{"formula": "gaseous Ni(OH)(dmamp)", "case": "name: (1-dimethylamino-2-methyl-2-propoxo)(hydroxo)nickel", "xc": "G0W0@ωB97X-D3(BJ)//ωB97X-D3(BJ)", "remark": "not checked against measurements", "binding energy of occupied level 37 counted down from the HOMO, degenerate levels counted once [eV]": 18.2, "binding energy of occupied level 38 counted down from the HOMO, degenerate levels counted once [eV]": 20.4, "binding energy of occupied level 39 counted down from the HOMO, degenerate levels counted once [eV]": 22.2, "binding energy of occupied level 40 counted down from the HOMO, degenerate levels counted once [eV]": 22.9, "binding energy of occupied level 41 counted down from the HOMO, degenerate levels counted once [eV]": 23.5, "binding energy of occupied level 42 counted down from the HOMO, degenerate levels counted once [eV]": 24.5}